Crystal & Case & Functional & Scissile Cu–I bond distance [Å] & Mayer bond index of the Cu-I bond that the reaction cleaves & Cu–Si separation for the bond created by the reaction [Å] & MBO of the Cu–Si bond that forms in the reaction & Si–I separation for the bond created by the reaction [Å] & MBO of the Si–I bond that forms in the reaction \\
\hline
gas-phase pre-insertion complex of CuI and SiCl$_{2}$ leading to Cu(SiCl$_{2}$I) & 2S+1 = 1 & ωB97X-D3(BJ) & 2.39 & 1.07 & 2.19 & 0.99 & 4.58 & 0.08 \\